r²SCAN+rVV10 gives Ba4BiAsCl2 (space group P2/m) a mean atomic volume of 37.9 Å3/atom.